Crystal, Symmetry, Functional, Result
Ba2P2O7, Pnma, DFT-r2SCAN, highest phonon frequency 1173 cm-1; highest longitudinal phonon frequency at gamma 1173 cm-1; mean phonon frequency 445 cm-1; Debye temperature of the mean phonon frequency 855 K; widest phonon gap 189 cm-1; zero point energy 82.8 meV/atom
rhombohedral MgAs2Se4, No. 166, r2SCAN+rVV10, mean on site force constant (Mg) 70 N/m; mean on site force constant (As) 82 N/m; mean on site force constant (Se) 83 N/m